TaSbO<sub>5</sub> (I4mm, No. 107) (at p = 3 GPa) was studied in DFT (PBE), where its volume equals 18 Å3/atom.
monoclinic CrTaTe4 (P2/m, monoclinic) (+1% uniaxial strain along [010]) was studied in rev-vdW-DF2, where its longest center-to-vertex distance in the Ta coordination polyhedron equals 2.805 Å and its average lateral strain equals -0.413 %.
SnSi<sub>5</sub>C<sub>6</sub> (P3m1, No. 156) was studied in SevenNet-l3i5+D3(BJ) (machine-learned potential), where its volume equals 11 Å3/atom.
Within DFT (r2SCAN), Li<sub>2</sub>Mn<sub>2</sub>B<sub>2</sub>O<sub>7</sub> (P2<sub>1</sub>/m, No. 11) is found to have a calculated E<sub>g</sub> sampled on the k-grid (possibly larger than the full-zone gap, set to 0 when less than 0.1 eV) of 0.74 eV.
tritin tetranitride (P31c, No. 159) was studied in PET-OMAD-S (machine-learned potential) (remark: without LO-TO splitting), where its ω<sub>max</sub>(Γ) equals 757 cm-1.
Within PET-OMat-S (machine-learned potential), orthorhombic lanthanum scandium oxide (uniaxially strained by -1.5% along [001]) is found to have a strain energy of 1.987 meV/atom and an applied uniaxial stress (σ > 0 for tension) of -3.065 GPa.
In the lab, SiC (2H) shows a band gap of 3.33 eV (low temperature). Within r2SCAN+D3(BJ), carborundum (P6<sub>3</sub>/mmc, No. 194) is found to have a calculated band gap of 1.4 eV.
InGa2AlAs4 (Cm) was studied in DFT (PBE), where its volume equals 25 Å3/atom.
In experiments on TaO2 (tetragonal, P42/mnm) at ambient pressure, a = 4.709, c = 3.065 Å and the density is 10 g/cm³ (298 K). Within DFT (PBEsol), rutile-type tantalum(IV) oxide (at p = 9 GPa) is found to have a unit-cell edge length a of 4.908 Å, a unit cell dimension c of 2.821 Å, a ρ of 10.41 g/cc, a mean nearest-neighbor separation of 1.984 Å, a minimum distance from Ta to its nearest neighbors of 1.984 Å and a longest center-to-vertex distance in the Ta coordination polyhedron of 2.049 Å.
TiPdGe2 (Pmn21) was studied in DFT (PBEsol), where its volume equals 16 Å3/atom.
Within DFT (PBE), PtPd<sub>2</sub>NiSi<sub>2</sub> (P-4m2, No. 115) (biaxially strained by +1.5% in the (100) plane, cell otherwise fixed) is found to have an average DOS within approximately ±0.2 eV of the Fermi level of 0.542 states/eV per atom.
In experiments on unstrained SiO2 (cristobalite, P41212), the density is 2.26 g/cm³ (X-ray density, phase in fly ash sintered at 1200 C, X-ray diffraction). In experiments on unstrained SiO2 (α-cristobalite, P41212), a = 4.973, c = 6.926 Å. alpha-cristobalite silicon(IV) oxide (uniaxially strained by -1.2% along [100]) was studied in DFT (PBEsol), where its unit cell dimension c equals 7.020 Å, its ρ equals 2.259 g/cc, its mean nearest-neighbor separation equals 1.620 Å, its minimum distance from Si to its nearest neighbors equals 1.620 Å, its longest center-to-vertex distance in the Si coordination polyhedron equals 1.621 Å and its average lateral strain equals -0.101 %.
selenium disulphide (C2, No. 5) (-2% (010) biaxial strain) was studied in DFT (LDA), where its calculated minimum direct band gap equals 1.341 eV.
Within DFT (PBEsol), ordered Si<sub>0.5</sub>Ge<sub>0.25</sub>Sn<sub>0.25</sub> (Cm, No. 8) is found to have a volume of 24 Å3/atom.
Within DFT (PBE), tetragonal YMn4Ni5In2 (P4/mbm, tetragonal) is found to have a formation enthalpy of -0.1 eV/atom.
As measured, CuInSe2 (I-42d) has a density of 5.77 g/cm³ (chalcopyrite) and a = 5.782 Å (chalcopyrite). alpha-copper indium selenide was studied in DFT (r2SCAN), where its ρ equals 5.680 g/cc, its mean nearest-neighbor separation equals 2.473 Å, its unit-cell edge length a equals 5.804 Å, its unit cell dimension c equals 11.67 Å and its ⟨d<sub>NN</sub>⟩ (Se site, 4-fold coordination) equals 2.522 Å.